amorphous Si3N4 film surface with NH2 and NH site densities of 4.3 and 4.3 nm⁻², respectively, bis(ethylcyclopentadienyl)ruthenium adsorbed on a full inhibitor layer of benzotriazole (bound by benzotriazole + NH2* → C6H4N3* + NH3; 3.4 per nm²), 1.16 nm² cell / transition-state theory on optB88-vdW//r²SCAN+rVV10 (remark: not checked against measurements; one patch of a glass that a learned potential made; the slab has a lower form; with estimated vibrations) / Arrhenius activation energy Ea,des for desorption of the intact molecule, T = 250 °C 0.82 eV / log10 of the molecular desorption rate constant in s⁻¹ at 150 °C 8.4 / log10 of the molecular desorption rate constant in s⁻¹ at 250 °C 10.3 / log10 of the molecular desorption rate constant in s⁻¹ at 350 °C 11.6
a-SiO2 (4.1 OH/nm²), bis(ethylcyclopentadienyl)ruthenium adsorbed on a full inhibitor layer of trimethoxy(phenyl)silane (bound by SiPh(OMe)3 + H* → SiC8H11O2* + CH4O; 2.1 per nm²), 1.45 nm² cell / transition-state theory on HSE06-D3(BJ)//r²SCAN+rVV10 (remark: not checked against measurements; one patch of a glass that a learned potential made; the slab has a lower form; with estimated vibrations) / Arrhenius activation energy Ea,des for desorption of the intact molecule, T = 250 °C 0.65 eV / log10 of the molecular desorption rate constant in s⁻¹ at 150 °C 10.4 / log10 of the molecular desorption rate constant in s⁻¹ at 250 °C 12.0 / log10 of the molecular desorption rate constant in s⁻¹ at 350 °C 12.9
bare Ru(0001), (ethylcyclopentadienyl)(pyrrolyl)ruthenium adsorbed on a full inhibitor layer of (dimethylamino)trimethylsilane (bound by SiMe3(NMe2) → SiC5H14N* + ½ H2; 1.9 per nm²), 1.57 nm² cell / transition-state theory on r²SCAN+rVV10 (remark: not checked against measurements; with estimated vibrations) / Arrhenius activation energy Ea,des for desorption of the intact molecule, T = 250 °C 0.61 eV / log10 of the desorption prefactor of the molecularly adsorbed species in s⁻¹ at 250 °C 18.0 / log10 of the molecular desorption rate constant in s⁻¹ at 150 °C 10.7 / log10 of the molecular desorption rate constant in s⁻¹ at 250 °C 12.1 / log10 of the molecular desorption rate constant in s⁻¹ at 350 °C 13.0
clean W(110) surface, Mo(CO)6 adsorbed on a full inhibitor layer of pyrrole (bound by pyrrole → C4H4N* + ½ H2; 4.7 per nm²), less one molecule per cell,, 1.48 nm² cell / transition-state theory on rev-vdW-DF2//r²SCAN+rVV10 (remark: not checked against measurements; with estimated vibrations) / Arrhenius activation energy Ea,des for desorption of the intact molecule, T = 250 °C 0.77 eV / log10 of the molecular desorption rate constant in s⁻¹ at 150 °C 10.4 / log10 of the molecular desorption rate constant in s⁻¹ at 250 °C 12.1
amorphous Al2O3 with 7.2 OH per nm², benzaldehyde adsorbed, 1.11 nm² cell / transition-state theory on optB88-vdW//r²SCAN+rVV10 (remark: not checked against measurements; one patch of a glass that a learned potential made; the slab has a lower form) / Arrhenius activation energy Ea,des for desorption of the intact molecule, T = 250 °C 1.18 eV / log10 of the molecular desorption rate constant in s⁻¹ at 150 °C 3.8 / log10 of the molecular desorption rate constant in s⁻¹ at 250 °C 6.5 / log10 of the molecular desorption rate constant in s⁻¹ at 350 °C 8.3 / log10 of the molecular desorption rate constant in s⁻¹ at 450 °C 9.6
amorphous HfO2 with 6.7 OH per nm², HfCl4 adsorbed on a full inhibitor layer of trimethoxy(propyl)silane (bound by Si(nPr)(OMe)3 + H* → SiC5H13O2* + CH4O; 2.5 per nm²), less one molecule per cell,, 1.19 nm² cell / transition-state theory on optB88-vdW//r²SCAN+rVV10 (remark: not checked against measurements; one patch of a glass that a learned potential made; with estimated vibrations) / Arrhenius activation energy Ea,des for desorption of the intact molecule, T = 250 °C 1.80 eV / log10 of the molecular desorption rate constant in s⁻¹ at 150 °C -3.4 / log10 of the molecular desorption rate constant in s⁻¹ at 250 °C 0.7 / log10 of the molecular desorption rate constant in s⁻¹ at 350 °C 3.5
clean TiN (100) facet, bis(ethylcyclopentadienyl)ruthenium adsorbed on a full inhibitor layer of trimethoxy(phenyl)silane (bound by SiPh(OMe)3 → SiC8H11O2* + CH3O*; 1.1 per nm²), less one molecule per cell,, 1.78 nm² cell / transition-state theory on optB88-vdW//r²SCAN+rVV10 (remark: not checked against measurements; with estimated vibrations) / Arrhenius activation energy Ea,des for desorption of the intact molecule, T = 250 °C 1.24 eV / log10 of the molecular desorption rate constant in s⁻¹ at 150 °C 3.4 / log10 of the molecular desorption rate constant in s⁻¹ at 250 °C 6.3 / log10 of the molecular desorption rate constant in s⁻¹ at 350 °C 8.2